Calculations on an O vacancy with 2 N in place of 2 O beside it near the interface of Al2SiO5 on GaN(0001) (0.8 Å into the amorphous Al2SiO5 from interface 1, the Ga face, (0001), of GaN against Al2SiO5) with r2SCAN (remark: one site in one model; shallow levels aren't counted; involves a charge at which two N have bonded as N2 or its anion; the defect moves or rebonds away from this site; includes a wider rearrangement of the stack; its depth differs with its charge) yield a thermodynamically stable charge state for EF at the GaN valence band maximum of 4 e and a stable charge state at the CBM of GaN of -2 e.
Calculations on an N dangling bond (backed by three Ga) near the interface of Si3N4 on GaN(1-100) (0.8 Å into the GaN from interface 1) with TASK (remark: one site in one model; shallow levels aren't counted; the carrier is trapped on other atoms nearby) yield a thermodynamically stable charge state for EF at the GaN valence band maximum of 1 e and a stable charge state at the CBM of GaN of -1 e.